Simulation summary

| crystal | space group | system | theory | remark | result |
|---|---|---|---|---|---|
| CaAg2Ge2 | I4/mmm, tetragonal | - | LAK | - | D(E) averaged from about 0.2 eV below to about 0.2 eV above EF 0.303 states/eV per atom |
| IrNi | Pmmn, orthorhombic | - | LDA | - | D(E) averaged from about 0.2 eV below to about 0.2 eV above EF 1.219 states/eV per atom; average electron speed at the Fermi level 2.884 10⁵ m/s |
| Ta2Mo | P4/mmm, tetragonal | - | r2SCAN | - | D(E) averaged from about 0.2 eV below to about 0.2 eV above EF 0.885 states/eV per atom; intraband plasma frequency ωp (isotropic average) 6.767 eV; ab-plane unscreened plasma frequency 7.469 eV; ωp ∥ c 5.080 eV; directionally averaged resistivity–mean free path product 6.905 10⁻¹⁶ Ω m²; in-plane ρ0 × λ (⊥ c) 5.617 10⁻¹⁶ Ω m² |
| TiZr2Zn3 | P4/mmm, tetragonal | - | WC | - | D(E) averaged from about 0.2 eV below to about 0.2 eV above EF 0.351 states/eV per atom |
| Hf4BN3 | Pm-3m | - | r2SCAN | - | D(E) averaged from about 0.2 eV below to about 0.2 eV above EF 0.259 states/eV per atom; shear modulus (VRH average) 181.9 GPa; aggregate Young's modulus Y (VRH) 442.0 GPa; stiffness matrix element C11 535.9 GPa; stiffness matrix element C12 119.9 GPa; stiffness matrix element C44 166.3 GPa |
| MoRu7 | Cmm2, orthorhombic | - | HSE06 | - | D(E) averaged from about 0.2 eV below to about 0.2 eV above EF 0.575 states/eV per atom |
| TaNbSi2C4 | P3m1 | -4.5% biaxial strain in the (10-10) plane | PBEsol | doubtful | D(E) averaged from about 0.2 eV below to about 0.2 eV above EF 0.314 states/eV per atom |
| MgY4Zn2Al | R-3m | - | SG4 | - | D(E) averaged from about 0.2 eV below to about 0.2 eV above EF 0.986 states/eV per atom |
| Sr2RuAuSi2 | P-4m2, tetragonal | - | r2SCAN+rVV10 | - | D(E) averaged from about 0.2 eV below to about 0.2 eV above EF 0.362 states/eV per atom |
| SrMgZnSi2 | I-4m2, tetragonal | lattice fixed to that of SrAgZnSi2 | SCAN | - | D(E) averaged from about 0.2 eV below to about 0.2 eV above EF 0.175 states/eV per atom |
| Ta2Mo2C3 | R3m, rhombohedral | - | HSE06 | - | D(E) averaged from about 0.2 eV below to about 0.2 eV above EF 0.361 states/eV per atom |
| NiRh2Al3 | P-3m1, trigonal | - | M11-L | - | D(E) averaged from about 0.2 eV below to about 0.2 eV above EF 0.712 states/eV per atom |
| Ti2Zn2InGa | P-6m2 | - | optB88-vdW | - | D(E) averaged from about 0.2 eV below to about 0.2 eV above EF 0.364 states/eV per atom |
| MgPtSi | P4/nmm, tetragonal | lattice fixed to that of MgNiSi | PBEsol | - | D(E) averaged from about 0.2 eV below to about 0.2 eV above EF 0.362 states/eV per atom |
| V3CuN | Pm-3m, cubic | - | r2SCAN | - | D(E) averaged from about 0.2 eV below to about 0.2 eV above EF 0.953 states/eV per atom |
| SrAuP | P-6m2 | - | r2SCAN | - | D(E) averaged from about 0.2 eV below to about 0.2 eV above EF 0.231 states/eV per atom; average electron speed at the Fermi level 3.974 10⁵ m/s |